formula & space group & system & theory & remark & result & measured \\
\hline
MgCd$_{3}$Zn$_{2}$Te$_{6}$ & P3m1 & - & r²SCAN & - & volume 32.5 Å³/atom & - \\
Rb$_{2}$CdSnTe$_{4}$ & I$\bar{4}$2m & - & HSE06 & - & theoretical smallest direct gap 1.972 eV; hole mass (harmonic mean over directions) 0.737 m_e & - \\
Na$_{4}$ZnSb$_{2}$ & R$\bar{3}$m & - & PBEsol+U & - & theoretical smallest direct gap 0.817 eV & - \\
TlIn$_{4}$I$_{5}$ & R$\bar{3}$m & - & vdW-DF3-opt2 & doubtful & hole mass (harmonic mean over directions) 0.320 m_e & - \\
calcium molybdate & P4/nbm & - & r²SCAN & - & onset of strong absorption (10 per μm) 4.114 eV; reflectance at 589 nm 15.20 %; refractive index at 589 nm 2.278; extinction coefficient at 589 nm 0.000; refractive index at 193 nm 2.201 & CaMoO4 (I41/a): refractive index 1.97 \\
InGaSSe & R3m & +1.6% biaxial strain in the (0001) plane & r2SCAN+D3(BJ) & - & energy relative to the unstrained cell 4.262 meV/atom; mean in-plane stress, positive in tension 1.641 GPa & - \\
Ni3Bi & I4/mmm & - & HSE06 & doubtful: it relaxed to a cell whose proportions differ from the given one's by over 8% & volume 13.4 Å³/atom & - \\
TiNi3 & Fm-3m & - & HSE06 & - & density of states within about 0.2 eV of the Fermi level 0.583 states/eV per atom; mean Fermi velocity 3.967 10⁵ m/s & - \\